Computed values

Sb at the Sn position (SbSn) in La-Sn compound La4Sn3 in I-43d, No. 220 (1 in 12) was studied in SevenNet-0 (machine-learned potential), where its substitutional energy equals -0.89 eV.

Within MACE-MPA-0 (machine-learned potential), a neutral vacancy on the Ta sublattice (VTa) in TaIrSi (tantalum iridium silicide) in Pnma, No. 62 (24-atom cell, from the pure elements) is found to have a formation energy E_f of 2.39 eV.

Within r²SCAN, the (010) surface of TiVO4 in Imm2 (9.4 Å film) is found to have an IP of 4.66 eV.

Cu2SiSe3 in Imm2, No. 44 was studied in vdW-DF3-opt1, where its DOS within ~0.2 eV of EF equals 0.101 states/eV per atom.

Within r²SCAN+D3(BJ), Te at the S position (TeS) (site 6 of 7) in Nb2W2S7Se in P1, No. 1 (1 in 28) is found to have a DOS within ~0.4 eV of EF of 0.454 states/eV per atom.

Within r²SCAN+SOC, neutral N in an interstitial position (N_i) in VHf2TaC4 (vanadium hafnium tantalum carbide) in R-3m, No. 166 (32-atom cell) is found to have a DOS within ~0.4 eV of EF of 0.307 states/eV per atom.

Within HSE06, MgAg2SnTe2Se2 in Fmm2 is found to have a calculated bandgap of 0.70 eV.

SnSi3C in Imm2 was studied in r²SCAN+SOC, where its calculated bandgap equals 0.00 eV.

Within PBEsol, Rh at the Zn position (RhZn) in Ag2ZnSiO4 in Pc, No. 7 (1 in 4) (remark: doubtful: two programs disagree under PBEsol) is found to have a highest spin moment of any atom of 1.464 μ_B.

A neutral vacancy on the Tl sublattice (VTl) (5-fold site) in Tl2Se2O5 in P1, No. 1 (27-atom cell) was studied in HSE06, where its calculated largest Eg near the Fermi energy equals 2.812 eV, its calculated occupied-unoccupied gap equals 1.171 eV, its total spin magnetic moment of the cell equals 1 μ_B and its highest spin moment of any atom equals 0.261 μ_B.

Within HSE06, a sheet of Sn4PtS3Se7 in Cm, No. 8 (1 layer) is found to have a calculated lowest direct band-gap energy E_dir of 1.675 eV and a directionally averaged hole effective mass (harmonic mean) of 0.496 mₑ.

Co at the Mg position (CoMg) in CaIrO3-type magnesium metasilicate (1 in 6) was studied in PBEsol, where its total spin magnetic moment of the cell equals 2.999 μ_B and its highest spin moment of any atom equals 2.517 μ_B.